Calculated properties

- rhombohedral Mn<sub>2</sub>Co<sub>3</sub> in R-3m: r2SCAN shear modulus 77 GPa, Young's modulus 197 GPa
- orthorhombic FeCoSi in Pnma: r2SCAN shear modulus 62 GPa, Young's modulus 167 GPa
- tetragonal Zr<sub>2</sub>TaW<sub>3</sub>C<sub>3</sub> in P4/mmm: r2SCAN shear modulus 150 GPa, Young's modulus 381 GPa
- cubic Li<sub>2</sub>ZnGe in F-43m: r2SCAN shear modulus 49 GPa, Young's modulus 114 GPa
- hexagonal CoPd<sub>5</sub>Ge<sub>3</sub> in P-62m: r2SCAN shear modulus 46 GPa, Young's modulus 125 GPa
- monoclinic lanthanum hydroxide oxide in P2<sub>1</sub>/m: r2SCAN shear modulus 39 GPa, Young's modulus 103 GPa
- orthorhombic LaFe<sub>2</sub>SiC in Cmcm: r2SCAN shear modulus 53 GPa, Young's modulus 138 GPa
- cubic boron trisulfide in I2<sub>1</sub>3: r2SCAN shear modulus 4 GPa, Young's modulus 11 GPa
- SmFeO3 in R3c: r2SCAN shear modulus 73 GPa, Young's modulus 188 GPa
- monoclinic CoNi<sub>3</sub>Si<sub>4</sub> in Pm: r2SCAN shear modulus 92 GPa, Young's modulus 237 GPa
- cubic HfFe<sub>7</sub>Co<sub>8</sub> in Pm-3m: r2SCAN shear modulus 111 GPa, Young's modulus 279 GPa
- orthorhombic TbMo<sub>2</sub>Fe<sub>10</sub> in Immm: r2SCAN shear modulus 76 GPa, Young's modulus 198 GPa